First-principles data

According to RPBE, the (101) surface plane of CuAu-type NiPt (slab: large) has a RPBE-calculated oxygen adsorption energy ΔE_O* of 0.87 eV.
At the RPBE level, the (112) surface plane of Pt4Au3In (P4/mmm, no. 123) shows a RPBE-calculated oxygen adsorption energy ΔE_O* of 1.46 eV, an adsorption energy of OH calculated with the RPBE functional of 0.83 eV and an E_ads(O) − E_ads(OH) (RPBE) of 0.63 eV.